Simulation summary

The (100) face of Zr-Co-Cu compound ZrCoCu2 [I4/mmm, no. 139] (5.4 Å film) was studied in hybrid DFT (HSE06) (remark: doubtful), where its workfunction equals 4.0 eV.
The (11-20) face of Co-Cu-Sn compound CoCuSn2 [P-6m2, no. 187] (4.0 Å film) was studied in HSE12s, where its workfunction equals 4.3 eV.
The (10-10) face of Y-Ag-Zn-Al compound Y4Ag2ZnAl [R-3m, no. 166] (7.3 Å film) was studied in HISS, where its workfunction equals 3.3 eV.
The (11-20) surface of Mn2AuN [R-3m] (7.2 Å film) was studied in HISS (remark: doubtful: this k-mesh is coarse for a metal), where its workfunction equals 4.0 eV.
Within hybrid DFT (HSE06), the (010) face of Ru-Cu-Al compound Ru2CuAl3 [Cmmm, no. 65] (12.5 Å film) is found to have a workfunction of 4.8 eV.
The (10-11) surface of BaCa2Mg2Sn2 [R-3m] (4.3 Å film) was studied in DFT (PBEsol), where its workfunction equals 3.2 eV.
The (001) face of Ba-Au-In compound Ba8AuIn2 [C2/m, no. 12] (7.6 Å film) was studied in hybrid DFT (HSE06), where its workfunction equals 2.5 eV.
Within r2SCAN+D3(BJ), a 2D sheet of tantalum manganese telluride TaMnTe2 [P21/c, no. 14] (2 layers) is found to have a workfunction of 4.3 eV.
Within hybrid DFT (HSE06), the (11-20) surface of Fe2CoNi3 [P-3m1] (7.4 Å film) (remark: doubtful: the cells may be in different spin or electronic states, so their differences needn't come from the stated change) is found to have a workfunction of 4.1 eV.
The (010) face of Mg-Zn-Ga compound MgZn6Ga2 [Immm, no. 71] (14.9 Å film) was studied in BLYP, where its workfunction equals 3.5 eV.
The (11-20) surface of VCo2NiSi5 [P3m1] (7.5 Å film) was studied in DFT (PBEsol), where its workfunction equals 4.8 eV.
The (010) surface of Nb3As2P [Imm2] (10.2 Å film) was studied in DFT (PBEsol), where its workfunction equals 4.6 eV.
Within DFT (PBEsol), the (110) face of V-Au compound VAu3 [P4/nmm, no. 129] (8.8 Å film) is found to have a workfunction of 5.0 eV.
hexagonal TbH3O3 (0001) [P63/m, no. 176] (3.5 Å film) was studied in DFT (r2SCAN) (remark: doubtful: the run may have ended in a false, metastable or unconverged electronic or spin state), where its workfunction equals 2.0 eV.
L12 Pd3Ag (111) (4.5 Å film) was studied in rMS-RPBEl, where its workfunction equals 4.8 eV.
The (110) face of V-Mo-Mn compound V2MoMn [F-43m, no. 216] (4.2 Å film) was studied in DFT (PBEsol), where its workfunction equals 4.6 eV.
Within MS-B86bl, the (110) surface of Hf3MoRu2 [P4/mmm] (11.4 Å film) is found to have a workfunction of 4.2 eV.
Within WC, the (001) surface of PtAu [P4/nmm] (8.1 Å film) is found to have a workfunction of 5.2 eV.
The (100) surface of BaCu2GaS4 [I-42m] (15.8 Å film) was studied in HSE12 (remark: doubtful: the cell's symmetry or starting geometry may have kept it from a lower structure), where its workfunction equals 5.9 eV.
The (100) surface of Fe7Ga3 [C2/m] (12.7 Å film) was studied in DFT (r2SCAN), where its workfunction equals 4.3 eV.
Within HISS, the (110) face of lanthanum bismuth telluride La2BiTe [I41/amd, no. 141] (9.2 Å film) is found to have a workfunction of 3.1 eV.
The (11-20) face of Ba-Ca-Mg-In compound BaCa2Mg2In2 [R-3m, no. 166] (5.1 Å film) was studied in DFT (PBEsol), where its workfunction equals 3.2 eV.
Within hybrid DFT (HSE06), the (001) surface of AuIn8Bi2 [C2/m] (14.5 Å film) is found to have a workfunction of 4.0 eV.
Within mBEEF, a 2D sheet of niobium rhodium sulfide Nb2RhS6 is found to have a workfunction of 6.3 eV.
A (100) surface slab of ytterbium copper silicide YbCu2Si2 (about 8 Å thick) was studied in DFT (r2SCAN), where its workfunction equals 4.2 eV.
Within DFT (PBEsol), the (10-10) face of Hf-Ir-In compound HfIrIn [P-62m, no. 189] (15.5 Å film) is found to have a workfunction of 4.3 eV.
The (100) face of Au-Ag-In compound Au3Ag2In [Pmmn, no. 59] (4.8 Å film) was studied in HISS (remark: doubtful), where its workfunction equals 4.6 eV.
The (11-20) face of Ca-Pd-Cu-Ga compound CaPdCuGa [R3m, no. 160] (17.1 Å film) was studied in DFT (PBEsol), where its workfunction equals 3.9 eV.
Within HSEsol, the (110) face of gallium oxide GaO [Imm2, no. 44] (5.8 Å film) is found to have a workfunction of 5.2 eV.
Within HSEsol, a (10-11) surface slab of Ti-Mo compound Ti4Mo3 (about 11 Å thick ({433} on the underlying cubic axes), with Hf for the outermost Ti) is found to have a workfunction of 3.0 eV.
Within hybrid DFT (HSE06), the (100) surface of Zr2Zn3 [P4/mbm] (12.9 Å film) is found to have a workfunction of 3.2 eV.
Within DFT (r2SCAN), a sheet of SnMoSe3Te [Pm] (1 layer) (remark: doubtful) is found to have a workfunction of 5.5 eV.